Simulation summary

ScAl7N8 [Cm], P on Al's site, an ordered alloy, on the 2a site with 4 N neighbours at a mean 1.91 Å | DD-RSH-CAM | distance from the P atom to its nearest neighbour, N (charge -2): 1.74 Å | displacement of the P atom from the lattice site (charge -2): 0.75 Å | distance from the P atom to its nearest neighbour, N (charge -4): 1.87 Å | displacement of the P atom from the lattice site (charge -4): 0.87 Å
GaAl7N8 [#8], phosphorus incorporated on the aluminum sublattice (PAl), chemically ordered alloy, 4b site, 4 N neighbors, mean bond length 1.89 Å | DD-RSH-CAM | distance from the P atom to its nearest neighbour, N (charge +2): 1.68 Å | displacement of the P atom from the lattice site (charge +2): 0.01 Å | distance from the P atom to its nearest neighbour, N (charge 0): 1.75 Å | displacement of the P atom from the lattice site (charge 0): 0.09 Å | distance from the P atom to its nearest neighbour, N (charge -2): 1.81 Å | displacement of the P atom from the lattice site (charge -2): 0.58 Å
aluminum nitride, phosphorus incorporated on the nitrogen sublattice (PN) | HSE (remark: this charge state isn't settled) | distance from the P atom to its nearest neighbour, N (charge +6): 1.71 Å | displacement of the P atom from the lattice site (charge +6): 1.63 Å | distance from the P atom to its nearest neighbour, N (charge +2): 1.90 Å | displacement of the P atom from the lattice site (charge +2): 0.45 Å | distance from the P atom to its nearest neighbour, Al (charge +1): 2.21 Å | displacement of the P atom from the lattice site (charge +1): 0.02 Å